Computed values

Q: What does revPBE+D3(BJ) give for BiInSe<sub>2</sub> (No. 166)?
A: The calculated band gap is 0.00 eV.

Task: estimate the DFT (PBE) result for Cd<sub>2</sub>H<sub>4</sub>Ni (No. 65).
Answer: calculated band gap 0.00 eV

Task: estimate the HSE06@PBE result for NaLiNb2O6 (R3) (at 2 GPa).
Answer: calculated band gap 5.10 eV

Q: What does DFT (PBEsol) give for Sc2InAlN4 (C2/m) (+2.4% uniaxial strain along [100], other dimensions held)?
A: The calculated band gap is 1.60 eV.